First-principles data

compound; space group; method; remark; enthalpy of mixing ΔH_mix from the Cm end members InGa3N4 and AlGa3N4 [meV per atom]
AlInGa6N8; Cm; HSE06; doubtful: it includes the strain energy of another functional's geometry; 4.865